We ran DD-RSH-CAM on a phosphorus dopant on a zinc site in ordered Mg₀.₂₅Zn₀.₇₅Se (space group No. 215) (atomically ordered alloy) and found that its emission width at 300 K (hole capture at charge 0) is 0.55 eV.

We ran r2SCAN meta-GGA on Sn on the Ti site at the (131) twin boundary in C54 TiSi₂ (one solute atom per 0.73 nm², substituted for Ti lying 1.3 Å from the boundary plane, a and c taken as the shortest and longest axes) (remark: not checked against measurements) and found that its segregation energy from a substitutional site in bulk TiSi2 (negative if bound) is -0.01 eV.

We ran HSE06 hybrid DFT on C on Al's site next to Hf on Al's site in α-Al2O3 (space group R-3c) (charge +1, spin 1/2, about C3 symmetry, nucleus: Al with 6 O at 1.77 to 2.21 Å, 3.0 Å from the atom with the most spin, mean of 3 alike) (remark: this charge is never the stable one) and found that its net spin on the atom (in its Voronoi cell) is 0.003 electrons, its net s spin on the atom (in its PAW sphere) is 0.001 electrons and its net p spin on the atom (in its PAW sphere) is 0.001 electrons.

When the band of the Si-C stretch of CH bonded to two C and Si (mixed with the motion of the slab's own bonds; one mode per cell) at the reacting site after the step Si-H* + CoCp2 → Si-C5H5* + CoH(C5H5) on Si(100)-(2×1), with one H on each dimer atom (1.2 nm² cell) is calculated with rev-vdW-DF2 (remark: the product may have lower forms), the mean length of the stretching bonds is 1.942 Å.

We ran r²SCAN+rVV10 on the short-circuited CoSi₂/o-Hf₀.₅Zr₀.₅O₂/CoSi₂ heterostructure (polar Pca2_1 phase, Si-terminated electrodes, all layers (001)-oriented) (8 cation planes thick, ordered alloy, fluorite-type CoSi2 strained to fit the film, abrupt single-domain model, polarization counted from cubic fluorite, with 1/2 O added for each outermost cation at its top interface, polarized toward the top interface) (remark: the same calculation in HSE06 missed its lab check; the electrode is strained by up to 5.1%) and found that its electron barrier (interface that the polarization points away from) is 1.47 eV, its electron barrier (interface that the polarization points toward) is 1.04 eV, its hole barrier (interface that the polarization points away from) is 3.12 eV and its hole barrier (interface that the polarization points toward) is 3.54 eV.

We ran PBE0-D3(BJ)/SMD//B3LYP-D4 on the Si-O bond-breaking step in wet etching of SiGe (modeled by the SiH(GeH₃)₂-OH cluster) by liquid water (associative pathway in pure water, 3 extra explicit H2O) (remark: this method missed its lab check) and found that its Gibbs energy of the reactant complex relative to the separated reactants (25 °C) is 8.1 kJ/mol, its Gibbs energy of the intermediate relative to the separated reactants (adduct, 25 °C) is 82.4 kJ/mol and its Gibbs energy of the product complex relative to the separated reactants (25 °C) is 7.6 kJ/mol.

We ran r²SCAN+rVV10 on P42/nmc tetragonal HfO₂:C (1.56% of anion sites) with charge-compensating V_O (1.56% of O sites) (no external stress, supercell composition Hf₃₂CO₆₂) (remark: the tetragonal cell is distorted, and is tetragonal only on average; the cell is held, and may deform if free; the atoms moved further after the cell was relaxed, which leaves some stress) and found that its mean Born effective charge of Hf is 5.19 e, its mean Born effective charge of O is -2.63 e and its mean Born effective charge of C is -3.34 e.

When rock-salt Al₀.₆₇Sc₀.₃₃N co-doped with 2.08 at.% Zn and 2.08 at.% Si (cation basis) (zero stress, one Al₃₀Sc₁₆SiZnN₄₈ special quasirandom structure (SQS)) is calculated with HSE06 on r²SCAN+rVV10 geometries (remark: the same calculation in r2SCAN+rVV10 missed its lab check), the energy relative to the wurtzite phase is 131.6 meV per formula unit.

When a C atom (in C2H5; bonded to 3 H and C) of reacted ZnEt2 (split into C2H5Zn (on Ge) and C2H5 (on Si)) on uncovered (100) face of Si₀.₅Ge₀.₅, reconstructed into asymmetric dimers with primitive (2×2) periodicity (at a coverage of 0.82/nm²) is calculated with r²SCAN+rVV10 (remark: one random arrangement of the alloy; other products may be lower), the bond length C-H is 1.09 Å, the bond length C-C is 1.53 Å and the height above the adsorbate-free surface's top heavy atom is 1.5 Å.

When the band of the antisymmetric deformation of CH3 bonded to Al and Mo (the higher in wavenumber of 2 such; one mode per cell) at the reacting site after the step AlHMe2 → AlMe2* + H* on uncovered (110) face of molybdenum (lateral cell size 1.1 nm²) is calculated with GGA-PBEsol (remark: such values missed their lab check in r2SCAN+rVV10; the product may have lower forms), the harmonic wavenumber is 1351 cm-1.

We ran ωB97X-D3(BJ) on gaseous ZrCl3(NiPr2) (name: trichloro(diisopropylamido)zirconium) and found that its zero-point energy is 5.444 eV.

We ran r²SCAN+rVV10 on cation-anion co-doped m-Hf₀.₅Zr₀.₅O₂ (P21/c), Gd on 12.5% of cation sites, F on 6.25% of anion sites (zero stress, one Hf₁₄Zr₁₄Gd₄O₆₀F₄ special quasirandom structure (SQS)) and found that its monoclinic angle is 99.0 degrees and its volume per cation site is 35.73 Å³.

We ran transition-state theory on r²SCAN+rVV10 on the reaction O-SnMe3* + H2O → O-SnMe2(OH)* + CH4 (co-reactant's ligand exchange; following O-H* + SnMe4 → O-SnMe3* + CH4; the grafted Sn is bonded to one O of the surface) on α-cristobalite SiO₂(101) with a single-silanol density of 4.9 nm⁻² (periodic cell with a 1.63 nm² cross section) (remark: this method missed its lab check on barriers) and found that its log10 of the rate of crossing the barrier in s⁻¹ (from the gas at 1 Torr, per free site, 100 °C) is -7.6, its log10 of the rate of crossing the barrier in s⁻¹ (from the gas at 1 Torr, per free site, 200 °C) is -5.5, its log10 of the rate of crossing the barrier in s⁻¹ (from the gas at 1 Torr, per free site, 300 °C) is -4.2, its log10 of the rate of crossing the barrier in s⁻¹ (from the gas at 1 Torr, per free site, 400 °C) is -3.2, its log10 of the rate constant of crossing the barrier in s⁻¹ (from the adsorbed state, 100 °C) is -5.9 and its log10 of the rate constant of crossing the barrier in s⁻¹ (from the adsorbed state, 200 °C) is -1.9.

When F-covered Au(100) at a coverage of 11.9 F atoms/nm², starting from the clean surface (lateral cell area of 1.34 nm²) is calculated with rev-vdW-DF2//r²SCAN+rVV10 (remark: a rebuilt layer, which a real surface needn't reach; r2SCAN+rVV10 missed its lab check on level shifts), the work function is 6.87 eV and the change in work function from the unmodified surface is 1.56 eV.

When the gas-phase ligand exchange SiH(CH3)3 + Si(CH3)3(N(CH3)2) → SiH(CH3)2(N(CH3)2) + Si(CH3)4 is calculated with transition-state theory with Eckart tunneling on ωB97M-V//ωB97X-D3(BJ) (remark: not checked against measurements), the log10 of the reaction probability per collision (100 °C, high-pressure limit) is -39.8, the log10 of the reaction probability per collision (200 °C, high-pressure limit) is -33.1, the log10 of the reaction probability per collision (300 °C, high-pressure limit) is -28.7 and the log10 of the reaction probability per collision (400 °C, high-pressure limit) is -25.6.

We ran LAK with a full core hole on r²SCAN geometries on an O atom (of a hydroxyl; neighbours Zn at 2.02 Å (which has 4 O), In at 2.19 Å (6 O), In at 2.35 Å (6 O); H at 0.990 Å; 0.99 Å from the defect) at interstitial H (charge +1; as a hydroxyl; nearest metals Zn at 2.3 Å, In at 2.6 Å, In at 2.6 Å, In at 2.6 Å and In at 3.0 Å) in amorphous In-Ga-Zn oxide (In:Ga:Zn = 3:1:1) (1 eV broadening, energy scale calibrated to ZnO's measured peak) (remark: not checked against measurements; a learned potential made the glass; the structure isn't a minimum in HSE06; includes a lasting rearrangement of the glass) and found that its peak cross-section of the O K-edge absorption (the only peak) is 1.30 Mb.

When ClF₃ on hydroxylated wz-ZnO(0001) with 5.6 nm⁻² bridging OH (coverage 0.92 per nm², reacted: split into F2Cl (on O and Zn) and F (on Zn), 1 Cl-F bond opened) is calculated with HSE06-D3//r²SCAN+rVV10 (remark: not checked against measurements; the slab has an unscreened polarization field; other products may be lower), the reactive adsorption energy from the gas (negative if exothermic) is -3.90 eV.

We ran DD-r²SCAN on a carbon dopant on a nitrogen site neighboring a phosphorus dopant on a silicon site in Si₂N₂O (space group No. 36) (minimum-energy configuration at every charge state) (remark: the pair may not be bound; not checked against measurements) and found that its relaxation volume (charge -2, Fermi level at the valence band top) is 14.6 Å³, its relaxation volume (charge -2, Fermi level at the conduction band bottom) is -5.6 Å³, its slope of the formation energy with tensile biaxial strain in the (001) plane (charge -2, Fermi level at the valence band top) is -270 meV/% and its slope of the formation energy with tensile strain under uniaxial stress along [100] (charge -2, Fermi level at the valence band top) is -76 meV/%.

When an N vacancy near the interface of Al2O3 on Al0.25Ga0.75N(0001) (6.1 Å into the Al0.25Ga0.75N from interface 2, the N face, (000-1), of Al0.25Ga0.75N against Al2O3, at a site bonded to 1 Al + 3 Ga) is calculated with HSE06 hybrid DFT (remark: one site in one model; this method missed its lab check), the transition level above valence band of amorphous Al2O3 (+1/0) is 4.32 eV, the transition level below conduction band of amorphous Al2O3 (+1/0) is 1.12 eV, the transition level above valence band of Al0.25Ga0.75N (0/-1) is 3.46 eV, the transition level below conduction band of Al0.25Ga0.75N (0/-1) is 0.25 eV, the transition level above valence band of amorphous Al2O3 (0/-1) is 4.51 eV and the transition level below conduction band of amorphous Al2O3 (0/-1) is 0.93 eV.

When a Ga atom (bonded to 4 O; to 5 O without the defect; 3.05 Å from the defect) at an O vacancy holding one H (charge -1; as H on metal; the missing O was bonded to 1 Ga and 3 Zn; nearest metals Ga at 1.8 Å, Zn at 2.6 Å, Zn at 2.6 Å, Zn at 2.7 Å and Ga at 2.8 Å) in amorphous Ga-Zn oxide (Ga:Zn = 1:1) is calculated with r2SCAN meta-GGA (remark: not checked against measurements; a learned potential made the glass; metals trap two of the electrons; includes a lasting rearrangement of the glass; without the cell's charged background, about 0.2 eV higher per unit of positive charge; with the core hole its sign may differ), the initial-state Ga 1s binding-energy shift (relative to its element's mean in the defect-free film) is 0.04 eV and the initial-state Ga 1s binding-energy shift (relative to the same atom without the defect) is 0.19 eV.

We ran PBEsol on r²SCAN geometries on a platinum dopant on an iridium site in IrSi (space group No. 62) (chemical potentials bounded by the elemental phases or spontaneous vacancy formation, competing compounds not considered) (remark: not checked against measurements) and found that its solution energy (Ir-rich, Pt from bulk Pt) is -0.30 eV and its solution energy (Si-rich, Pt from bulk Pt) is -1.75 eV.

We ran r2SCAN meta-GGA on near-interface C_Si in SiO₂/4H-SiC (polar faces) (0.9 Å into the amorphous SiO2 from interface 2, the C face, (000-1), of 4H-SiC against SiO2, at a site bonded to 1 C + 3 O) (remark: one site in one model; one charge is only metastable; the same calculation in HSE06 missed its lab check) and found that its transition level above valence band of 4H-SiC (0/-1) is 4.48 eV, its transition level above valence band of 4H-SiC (0/-2) is 3.95 eV and its transition level above valence band of 4H-SiC (-1/-2) is 3.42 eV.

When HNMe2 adsorbed on bare tetragonal W2N(001), of the β-Mo2N type (undissociated, 0.68 molecules/nm²) is calculated with r²SCAN+rVV10 (remark: this method missed its lab check; the surface is metastable, as it has a lower form), the adsorption energy (negative if bound) is -1.81 eV.

When a carbon dopant on a nitrogen site neighboring a vacant boron site in cubic BN (charge -2, C3v symmetry, atom: the defect's C, with 3 B as neighbours) is calculated with RPBE at r²SCAN's lattice, the single-atom (Einstein) wavenumber (stiffest axis, with all other atoms held) is 966 cm-1.